Simulation summary

At the r2SCANh level, AgSbTeO6 in Imma, no. 74 shows a calculated bandgap energy of 1.6 eV. According to AFQMC on cohesion (against r2SCAN), Cs3HSe2O8 in C2/m has an AFQMC correction to the cohesive energy of 0.02 eV per atom. According to r2SCAN+U+rVV10, MnSnVO6 in Pbcn has a calculated smallest direct gap of 0.54 eV. According to r2SCAN meta-GGA, Li8Ti5Mn3Co8Ge8 in I-43m, no. 217 has an atomic volume of 12 Å^3/atom.